First-principles data

DFT (PBE) predicts that rock-salt ZnO (space group Fm-3m) (+3% biaxial strain in the (001) plane) has a density of 6.458 g/cm³, a mean distance to the nearest neighbour of 2.096 Å, a shortest distance from O to its first shell of neighbours of 2.096 Å, a longest distance from O to its first shell of neighbours of 2.234 Å and a strain normal to the (001) plane of -3.377 %. Measurements on unstrained ZnO (rock salt, Fm-3m) find a density of 6.91 g/cm³.
DFT (PBEsol) gives fluorite-type AuGa2 a density of 9.929 g/cm³, a mean distance to the nearest neighbour of 2.634 Å, a lattice constant a of 6.083 Å and a mean distance from the Ga site to its 4 nearest neighbours of 2.634 Å. In experiments on AuGa2 (Fm-3m), a = 6.06 Å (C1 (fluorite or antifluorite type)).
PBE+D3(BJ) predicts that CdBeH2F2 (space group Cmmm) has a density of 3.728 g/cm³, a mean distance to the nearest neighbour of 1.588 Å, a lattice constant a of 5.939 Å, a lattice constant b of 6.821 Å, a lattice constant c of 3.550 Å and a mean distance from the Be site to its 6 nearest neighbours of 1.925 Å.
DFT (PBEsol) predicts that CrTaC2 (space group R-3m) (spins alternating (11-20) planes) has a density of 10.93 g/cm³ and a mean distance to the nearest neighbour of 2.111 Å.
DFT-LDA predicts that MnCrGe2 (space group Fm-3m) has a density of 8.562 g/cm³, a mean distance to the nearest neighbour of 2.514 Å, a lattice constant a of 5.805 Å and a mean distance from the Ge site to its 8 nearest neighbours of 2.514 Å.
r2SCAN+rVV10 gives InBN2 (space group P-3m1) a density of 4.655 g/cm³, a mean distance to the nearest neighbour of 1.821 Å, a lattice constant a of 2.606 Å, a lattice constant c of 18.63 Å and a mean distance from the In site to its 3 nearest neighbours of 2.606 Å.
DFT (PBE) gives Rh2Cu3Al3 (space group P-6m2) a density of 6.776 g/cm³, a mean distance to the nearest neighbour of 2.458 Å, a lattice constant a of 4.202 Å, a lattice constant c of 7.652 Å and a mean distance from the Rh site to its 11 nearest neighbours of 2.621 Å.
DFT (PBEsol) predicts that MnFeNi6 (space group Pmm2) has a density of 8.990 g/cm³, a mean distance to the nearest neighbour of 2.454 Å, a lattice constant a of 4.015 Å, a lattice constant b of 4.952 Å, a lattice constant c of 4.301 Å and a mean distance from the Fe site to its 12 nearest neighbours of 2.471 Å.
PBE+D3(BJ) gives W2Ti2S3Se5 (space group P3m1) a density of 6.801 g/cm³, a mean distance to the nearest neighbour of 2.476 Å, a lattice constant a of 3.303 Å, a lattice constant c of 24.67 Å and a mean distance from the Ti site to its 6 nearest neighbours of 2.476 Å.
DFT (PBEsol) predicts that Fe3Li (space group Pm-3m) has a density of 6.838 g/cm³, a mean distance to the nearest neighbour of 2.465 Å, a lattice constant a of 3.486 Å and a mean distance from the Li site to its 12 nearest neighbours of 2.465 Å.
DFT (PBE) gives BaSrHf2O6 (space group Fm-3m) a density of 7.675 g/cm³, a mean distance to the nearest neighbour of 2.266 Å, a lattice constant a of 8.371 Å and a mean distance from the Hf site to its 3 nearest neighbours of 2.093 Å.
DFT (PBEsol) predicts that MoRu (space group P-6m2) has a density of 11.45 g/cm³, a mean distance to the nearest neighbour of 2.709 Å, a lattice constant a of 2.739 Å, a lattice constant c of 4.399 Å and a shortest distance from Ru to another atom of 2.709 Å.